[r2SCAN+rVV10] V4S3Br2 in P-3m1: ΔE_f = -1.23 eV per atom
[r2SCAN+rVV10] Sr2Zn3As2O2 in I4/mmm: ΔE_f = -1.52 eV per atom